DFT results

Calculations on Er2Zr2O7 (space group C2/m) with PBEsol yield an Er-site bond length averaged over the 6 nearest neighbours of 2.263 Å.